{"formula": "Ga1 Mg1 Zn1", "sg": "C2/m", "case": "(010) surface, slab thickness = 8.5 Å", "xc": "DFT-LDA", "remark": "doubtful: it includes the strain energy of another functional's geometry", "specific surface energy [J/m^2]": 1.0}